{"formula": "Sb solute atom in the Σ9 (221)/[1-10] symmetric tilt GB of face-centred cubic Cu", "case": "areal solute density 1/0.77 nm⁻²", "xc": "PBEsol", "remark": "only its sign in r2SCAN was checked against measurements", "Rice-Wang change in the work of separation per solute atom (negative if embrittling) (solute left where the cleavage finds it) [eV]": -1.21}
{"formula": "uncovered TiN(100) vs. amorphous Si₃N₄ functionalized with NH₂ at 4.3/nm² and NH at 4.3/nm²", "case": "initial uptake of tricarbonyl(2,3-dimethylbutadiene)ruthenium after the inhibitor pyridine (100 Pa; a layer with a one-molecule gap in each cell wherever it stays), under 10 Pa of precursor", "xc": "transition-state theory on r²SCAN+rVV10 (no better than guessing on published processes)", "remark": "this method missed its lab check on sticking probabilities; first steps on ideal surfaces, not a film's selectivity; one patch of a glass that a learned potential made; the limits are for a further step that takes 1 s or no time; the slab has a lower form; this approach missed its lab check on selectivity; uptake on TiN(100) may be too low", "lower limit of log10 of the uptake rate on TiN(100) over that on Si3N4 (150 °C)": -5.5, "lower limit of log10 of the uptake rate on TiN(100) over that on Si3N4 (250 °C)": -7.5, "lower limit of log10 of the uptake rate on TiN(100) over that on Si3N4 (350 °C)": -8.9, "upper limit of log10 of the uptake rate on TiN(100) over that on Si3N4 (150 °C)": -2.6, "upper limit of log10 of the uptake rate on TiN(100) over that on Si3N4 (250 °C)": -2.6, "upper limit of log10 of the uptake rate on TiN(100) over that on Si3N4 (350 °C)": -2.5}
{"formula": "amorphous In-Zn mixed oxide with a molar In-to-Zn ratio of 1:5", "case": "Zn atom (bonded to 5 O; 2.81 Å from the defect) (the higher in coupling of 2 such) at interstitial H (charge +1; as a hydroxyl; nearest metals Zn at 2.4 Å, In at 2.8 Å, Zn at 2.8 Å, Zn at 2.8 Å and In at 2.9 Å)", "xc": "HSE06 on r²SCAN geometries", "remark": "such values missed their lab check; a learned potential made the glass; includes a lasting rearrangement of the glass", "quadrupole coupling C_Q of ⁶⁷Zn [MHz]": 11.0}
{"formula": "zinc blende GaSb", "case": "Sn-on-Ga substitution (SnGa), q = +1, n_def = 1 × 10²⁰ cm⁻³, no scattering by free carriers", "xc": "HSE06 (partly with r²SCAN force constants) + T-matrix and Boltzmann transport", "remark": "the same calculation in r2SCAN missed its lab check on dopants that give free carriers; the defect's scattering is probably a little low", "lattice thermal conductivity at 300 K (with only the defect's force-constant change) [W/(m K)]": 37.9}
{"formula": "the aqueous cleavage of the Si-O bond of SiF3-OSiH3 (a cluster model of SiO2) by HF2⁻ with NH4⁺", "case": "3 further explicit waters, etchant at 1 mol/L, its parts already together, associative path", "xc": "r²SCAN-D4/SMD//B3LYP-D4", "remark": "this method missed its lab check", "Gibbs energy of the reactant complex relative to the separated reactants (25 °C) [kJ/mol]": 14.7, "Gibbs energy of the first transition state relative to the separated reactants (Si-F forms and H transfer, 25 °C) [kJ/mol]": 19.2, "Gibbs energy of the first intermediate relative to the separated reactants (adduct, 25 °C) [kJ/mol]": -21.2, "Gibbs energy of the second transition state relative to the separated reactants (Si-F forms and 3 H transfers, 25 °C) [kJ/mol]": -4.6, "Gibbs energy of the second intermediate relative to the separated reactants (adduct, 25 °C) [kJ/mol]": -40.7, "Gibbs energy of the third transition state relative to the separated reactants (Si-O breaks, 25 °C) [kJ/mol]": -18.8}
{"formula": "metal-ferroelectric-metal stack of (001)-oriented P4mm PbTiO₃ and Pd(001) electrodes at zero bias", "case": "16 cation planes thick, ending in TiO2 below and PbO above, fcc Pd strained to fit the film, abrupt single-domain model, polarized toward the top interface, at the interface that the polarization points away from", "xc": "r²SCAN+rVV10", "remark": "not checked against measurements", "areal density of contacts from the film's O to the electrode's Pd [per nm²]": 13.3, "shortest length of contacts from the film's O to the electrode's Pd [Å]": 2.06, "mean length of contacts from the film's O to the electrode's Pd [Å]": 2.07, "areal density of contacts from the film's Ti to the electrode's Pd [per nm²]": 26.6, "shortest length of contacts from the film's Ti to the electrode's Pd [Å]": 3.06, "mean length of contacts from the film's Ti to the electrode's Pd [Å]": 3.07}
{"formula": "Ru", "sg": "#194", "case": "isolated [0001] nanowire with a diameter of 1.22 nm, made, 37 atoms per unit cell, T = 300 K, transport along the wire axis", "xc": "r2SCAN", "remark": "not checked against measurements; magnetic here, unlike the bulk, perhaps spuriously; functionals differ widely on its moments; the k-mesh may miscount a channel", "ballistic conductance [G₀]": 9.80, "ballistic conductance per cross-sectional area [×10¹⁵ S/m²]": 0.646, "ratio to the bulk's ballistic conductance per area": 0.385, "ratio to the bulk's conductivity (at the same constant relaxation time)": 0.105, "share of the ballistic conductance in the majority spin channel [%]": 56}
{"formula": "adsorbate-free Si(100) with buckled Si-Si dimers in a p(2×2) arrangement", "case": "surface Si atom (bonded to 3 Si, and to Si of the adsorbate; 0.3 Å below the adsorbate-free surface's top heavy atom) beside reacted SiCl4 (split into Cl3Si (on Si) and Cl (on Si)), adsorption density 0.85 nm⁻²", "xc": "HSE06 ΔSCF on r²SCAN+rVV10 geometries", "remark": "its lab check passed, but had no case like this; other products may be lower", "core-level Si 2p3/2 binding energy (from the vacuum level of the adsorbate-free surface, calibrated to one measured line) [eV]": 104.56, "core-level Si 2p3/2 binding-energy shift (relative to the substrate's own line) [eV]": 0.27}